Computed values

With DFT-r2SCAN, we obtain for an extra Cu atom in porous organosilicate dielectric (SiCOH) with 2 CH3 : 3 Si (in the +2 charge state, mean over the most stable site of each cell) (remark: this method missed its lab check; the glass is a bond-switching model) a distance from Cu to its nearest atom of 1.93 Å.
Calculations on an extra Cu atom in densified amorphous SiO2 (charge +1, mean over cells' lowest sites) with DFT-r2SCAN (remark: this method missed its lab check; the glass is a bond-switching model) yield a distance from Cu to its nearest atom of 1.91 Å.
Calculations on an extra Cu atom in amorphous SiO2 of low density (charge -1, mean over cells' lowest sites) with DFT-r2SCAN (remark: this method missed its lab check; the glass is a bond-switching model) yield a distance from Cu to its nearest atom of 1.94 Å.
Calculations on an extra Cu atom in amorphous SiOCN with 11% H (charge +1, mean over cells' lowest sites) with DFT-r2SCAN (remark: this method missed its lab check; the glass is a bond-switching model) yield a distance from Cu to its nearest atom of 1.94 Å.
With DFT-r2SCAN, we obtain for interstitial Cu in amorphous La2Si2O7 (in the +2 charge state, mean over the most stable site of each cell) (remark: this method missed its lab check; a learned potential made the glass) a distance from Cu to its nearest atom of 1.87 Å.
With DFT-r2SCAN, we obtain for interstitial Cu in amorphous GeO2 (in the +1 charge state, mean over the most stable site of each cell) (remark: this method missed its lab check; a learned potential made the glass) a distance from Cu to its nearest atom of 1.88 Å.
Calculations on an additional Cu atom in organosilicate glass (SiCOH) with a 25% fraction of CH2 bridging groups (in the -1 charge state, mean over the most stable site of each cell) with DFT-r2SCAN (remark: this method missed its lab check; the glass is a bond-switching model) yield a distance from Cu to its nearest atom of 1.50 Å.